DFT results

Formula	Space group	System	Method	Remark	Result
palladium	Fm-3m	under uniaxial tension along [110], all other stress components relaxed	DFT (r2SCAN)	a lower, probably false magnetic state was set aside; run without spin, though a magnetic state lies lower at the highest stress	lateral strain in the [001] direction at 12.5% elongation -11.8 %
a-InGaZnO4 (low density, 5.53 g/cc)	-	In atom (bonded to 6 O; 2.82 Å from the defect) at interstitial H (charge -1; as a hydroxyl; nearest metals Ga at 2.3 Å, Zn at 2.6 Å, In at 2.8 Å, In at 2.8 Å and Zn at 2.9 Å)	HSE06 on r2SCAN geometries	such values missed their lab check, which had only other elements; a learned potential made the glass; it may ionize in a larger cell; metals trap two of the electrons, and in HSE06 such forms are almost never as stable as charge +1; includes a lasting rearrangement of the glass	¹¹⁵In quadrupole coupling C_Q (eQV_zz/h) -164 MHz
diamond cubic silicon	Fd-3m	Mo_Si defect, growth conditions chosen to minimise the dopant's formation energy, chemical potentials of -1.41 eV (Mo) and 0 eV (Si) referenced to the elements	r2SCAN with HSE06 band edges	a lower state may be missing; not checked against measurements	energy of formation for net charge +1 with the electron chemical potential at the VBM 4.62 eV
amorphous SiO2 with 4.1 OH per nm²	-	reaction O-[C8H11O2Si]* + MoCl5 → O-MoCl4* + [C8H11O2Si]Cl at a full inhibitor layer of trimethoxy(phenyl)silane (bound by SiPh(OMe)3 + H* → SiC8H11O2* + CH4O; 2.1 per nm²), 1.45 nm² cell, gas at 10 Pa	transition-state theory on HSE06-D3(BJ)//r2SCAN+rVV10	not checked against measurements; an unconfirmed saddle; one patch of a glass that a learned potential made; the slab has a lower form; with estimated vibrations	log10 of the net rate per site in s⁻¹ at 250 °C, ignoring competing reactions -16.2; log10 of the net rate per site in s⁻¹ at 400 °C, ignoring competing reactions -12.8; log10 of the net rate per site in s⁻¹ at 550 °C, ignoring competing reactions -10.6
Ru(0001), with a quarter layer of O in hcp hollows (2×2)	-	inhibitor layer of aniline (bound by aniline → C6H6N* + ½ H2), 1.76 nm² cell	RPBE//r2SCAN+rVV10	r2SCAN+rVV10 missed its lab check on layers' densities and losses	reaction energy per newly adsorbed molecule as the surface density rises from 0 to 0.6 molecules/nm² 0.44 eV; reaction energy per newly adsorbed molecule as the surface density rises from 0.6 to 1.1 molecules/nm² 0.53 eV; reaction energy per newly adsorbed molecule as the surface density rises from 1.1 to 1.7 molecules/nm² 0.60 eV; reaction energy per newly adsorbed molecule as the surface density rises from 1.7 to 2.3 molecules/nm² 0.80 eV; reaction energy per newly adsorbed molecule as the surface density rises from 2.3 to 2.8 molecules/nm² 0.82 eV; reaction energy per newly adsorbed molecule as the surface density rises from 2.8 to 3.4 molecules/nm² 0.23 eV
monoclinic hafnium oxide	-	Ag_Hf defect, μ_tot(q = -2) = 1 μB, μ_tot(q = -3) = 0 μB	DFT (r2SCAN)	such energies were too low in their lab check	vertical emission energy for radiative capture of an electron by the defect in charge state -2 1.10 eV; E_opt (vertical), electron photoionization to the conduction band from charge -3 3.17 eV
hydroxylated α-Al2O3(0001) (15.3 bridging OH/nm²)	-	Br atom (bonded to Hf; accepting 2 H bonds from O; one of 4 alike) of intact adsorbed HfBr4, adsorption density 0.73 nm⁻²	HSE06 ΔSCF on r2SCAN+rVV10 geometries	its lab check passed, but had no case like this	Br 3d5/2 core-electron binding energy (CEBE) from the adsorbate-free substrate's vacuum level on a scale anchored to one measured line 72.37 eV
N solute at the Σ19(116)[1-10] symmetric tilt GB in bcc Mo	-	solute in interstitial positions, 3.27 per nm² of boundary area	DFT (r2SCAN)	-	min. N-Mo interatomic distance, d_min 2.14 Å; net atomic charge of the N solute from Bader analysis -1.52 e; additional expansion perpendicular to the boundary plane vs. the clean boundary 0.02 Å
β-Si3N4(0001) with 6.0 NH2/nm² and 6.0 NH/nm²	-	band of the antisymmetric Si-N stretch of NH bonded to two Si (one mode per cell) at the reacting site after the step N-H* + SiH2I2 → N-SiH2I* + HI, simulation cell of 1.5 nm²	r2SCAN+rVV10	the product may have lower forms	average bond length for the stretching mode 1.698 Å; bond-parallel Cartesian force constant k_∥ between the two bonded atoms 23.0 eV/Å²; contribution of the assigned motion to the band 67 %
gaseous n-C3F7OCH3	-	name: heptafluoropropyl methyl ether	PBE0-D3(BJ)//ωB97X-D3(BJ)	-	IP_vert 11.96 eV
Si30C10O55H30 supercell representing OSG (SiCOH) with 1 terminal methyl per 3 Si	-	one H2O molecule	transition-state theory on r2SCAN+rVV10	not checked against measurements; the glass is a bond-switching model; may hold only below about 10^4 Pa; uncertain by an order of magnitude or more; a real film may be far more permeable; in some cells one of the path's saddles is unconfirmed, so the barrier may be too low, or a lower path may be missing	log10 permeability in mol/(m s Pa) at 25 °C (dilute-gas limit, median of 5 cells) -15.5